Formula, Theory, Result
Ru(0001)/Sc2Te3(001) stack, r²SCAN+rVV10, shortest distance across 2.62 Å; interface dipole 0.544 eV
P63/mmc Os(0001) on P42/mnm TiO2(101), r²SCAN+rVV10, shortest distance across 2.02 Å; interface dipole 0.331 eV
TaAs(101)/GaSb(110) stack, r²SCAN+rVV10, shortest distance across 2.56 Å; interface dipole 0.521 eV
RuAl(100)/BaSnO3(100) stack, r²SCAN+rVV10, shortest distance across 1.91 Å; interface dipole -0.0843 eV
Sr(0001)/KCl(100) stack, r²SCAN+rVV10, shortest distance across 3.25 Å; interface dipole 1.53 eV
Sc2C(0001)/CaO(100) stack, r²SCAN+rVV10, shortest distance across 2.30 Å; interface dipole 3.49 eV
Ru4Si3(001)/SrO(100) stack, r²SCAN+rVV10, shortest distance across 1.69 Å; interface dipole 2.63 eV
P2/c GdTaO4(001) on I-4 Cu2ZnSnS4(100), r²SCAN+rVV10, shortest distance across 1.94 Å
TiSi2(010) (Cmcm)/B(10-11) stack, r²SCAN+rVV10, shortest distance across 2.16 Å; interface dipole -0.882 eV
P-3m1 ZrTe2(0001) on Fm-3m CaF2(111), r²SCAN+rVV10, shortest distance across 3.55 Å; interface dipole -0.0791 eV
P21/m MoTe2(001) on P42/mnm SnO2(110), r²SCAN+rVV10, shortest distance across 3.15 Å; interface dipole -1.36 eV
NaCl(100)/CoAl2O4(100) stack, r²SCAN+rVV10, shortest distance across 2.13 Å; interface dipole -2.22 eV
"Al(100)/BeTe(100) stack, lattice match 2", r²SCAN+rVV10, shortest distance across 2.53 Å; interface dipole -0.765 eV
TiAl(110)/SrTiO3(100) stack, r²SCAN+rVV10, shortest distance across 2.01 Å; interface dipole 0.182 eV
"Mo(110)/MgAl2O4(100) stack, lattice match 2", r²SCAN+rVV10, shortest distance across 2.09 Å
Cr3C2(100)/SrSnO3(010) stack, r²SCAN+rVV10, shortest distance across 1.85 Å; interface dipole 0.921 eV
Cr(100)/Ag3PS4(100) stack, r²SCAN+rVV10, shortest distance across 2.26 Å; interface dipole -1.25 eV
Mo2C(010)/B6P(10-11) stack, r²SCAN+rVV10, shortest distance across 1.63 Å; interface dipole -1.36 eV
I4/m Ti5Se4(100) on F-43m BeS(110), r²SCAN+rVV10, shortest distance across 2.25 Å; interface dipole -0.209 eV
Sc2C(0001)/CaF2(111) stack, r²SCAN+rVV10, shortest distance across 2.22 Å; interface dipole 2.53 eV
Fm-3m ScSe(100) on Fm-3m Rb2Se(110), r²SCAN+rVV10, shortest distance across 2.76 Å; interface dipole 1.44 eV
Ru(10-10)/InAs(110) stack, r²SCAN+rVV10, shortest distance across 2.38 Å; interface dipole 0.658 eV
"MgF2(110)/Si(111) stack, lattice match 3", r²SCAN+rVV10, shortest distance across 1.87 Å
Mg(10-11)/CaO(100) stack, r²SCAN+rVV10, shortest distance across 2.12 Å; interface dipole 2.81 eV